Compound & Case & Method & Remark & ΔEB(W 4f) relative to the same atom in the defect-free system [eV] \\
\hline
Hf0.5Zr0.5O2 (orthorhombic) between two W(001) contacts & W atom (bonded to 1 H at 1.85 Å and 10 W at 2.74 to 3.23 Å; bonded to the added H; 3.1 Å into the electrode from the electrode's outer plane that the polarization points away from) at interstitial H (3.0 Å into the electrode from the electrode's outer plane that the polarization points towards) in a stack & r2SCAN ΔSCF & atoms' shifts narrowly missed their lab check; one small model of the interface & 0.13 \\